Calculated properties

DFT (PBEsol) predicts that AuLi2Si (space group No. 216) has a phonon-limited resistivity at 300 K of 10 μΩ cm. DFT (PBEsol) gives PdCa2Si (space group No. 38) a density of states within about 0.2 eV of the Fermi level of 0.617 states/eV per atom, a mean Fermi velocity of 4.058 10⁵ m/s, a shear modulus (Hill average) of 17.96 GPa, a Young's modulus (Hill average) of 47.94 GPa, a Drude plasma energy (mean over directions) of 3.902 eV and a resistivity times mean free path, ρλ (mean over directions) of 17.08 10⁻¹⁶ Ω m². HSE03 gives NbKS2 (space group No. 187) a theoretical band gap of 1.2 eV. r2SCAN meta-GGA predicts that Zr3Hf (space group No. 25) (remark: doubtful) has a mean Fermi velocity of 3.462 10⁵ m/s.